Relaxed structures from a DFT study of an ordered monolayer of the phosphonic acid C8H19O3P (R-PO(OH)2 → RPO3H* + H*, R = octyl, H* on a surface anion) on bare RuO2(110)

They can include metastable forms, forms that only their symmetry keeps from distorting, and reference structures, such as a clean host or a free molecule. Many lattices were held, and may come from another functional. Learned potentials proposed many of the starting structures, and made any amorphous part.

A slab (8 C, 19 H, 27 O, 1 P and 12 Ru atoms), relaxed in rev-vdW-DF2 with the first 12 atoms held:
67
Lattice="5.1393 -3.4846 0 3.544 5.2269 0 0 0 42" pbc="T T F"
O 2.57 -1.742 1
O 0 0 1
Ru 3.855 -2.614 2.229
O 4.937 -1.017 2.229
Ru 1.285 -0.871 2.229
O 2.367 0.725 2.229
Ru 4.342 0.871 2.229
O 6.316 1.017 2.229
Ru 1.772 2.613 2.229
O 3.747 2.759 2.229
O 2.57 -1.742 3.457
O 0 0 3.457
O 6.907 -0.871 4.143
O 4.344 0.866 4.143
O 4.54 -1.605 5.407
Ru 5.627 -0.001 5.377
O 1.972 0.141 5.395
O 6.713 1.6 5.393
Ru 3.057 1.742 5.373
O 4.142 3.34 5.378
Ru 6.112 3.485 5.405
Ru 3.547 5.224 5.405
O 4.329 0.881 6.62
O 1.786 2.604 6.626
O 6.068 3.471 7.346
O 3.55 5.176 7.344
O 4.907 -1.067 8.471
O 6.306 1.005 8.51
Ru 7.375 2.573 8.534
Ru 6.88 -0.887 8.565
O 2.363 0.725 8.602
Ru 4.336 0.834 8.552
O 3.718 2.714 8.648
Ru 4.814 4.33 8.6
O 8.64 1.753 9.825
O 6.149 3.452 9.825
O 4.485 0.67 10.527
O 6.687 -0.753 10.558
H 5.15 -2.949 10.686
H 3.091 -1.513 10.67
P 5.369 -0.36 11.329
O 4.545 -1.613 11.637
H 5.37 2.475 11.982
H 7.001 0.647 12.729
C 5.903 0.549 12.806
C 5.259 1.938 12.936
H 2.135 -0.532 13.097
H 4.169 1.832 13.091
H 5.689 -0.083 13.683
H 6.978 2.762 13.945
C 1.847 -1.01 14.056
C 5.877 2.767 14.059
H 4.284 4.242 14.091
H 2.254 1.743 14.288
H 5.656 2.305 15.04
C 2.414 -0.199 15.22
H 3.521 -0.238 15.182
C 1.964 1.26 15.241
H 5.996 -2.182 15.28
H 7.597 0.553 15.516
H 2.126 -0.683 16.174
C 7.259 0.033 16.427
H 3.65 1.986 16.379
C 2.546 2.05 16.414
H 6.161 0.126 16.474
H 7.677 0.572 17.292
H 2.242 1.566 17.36
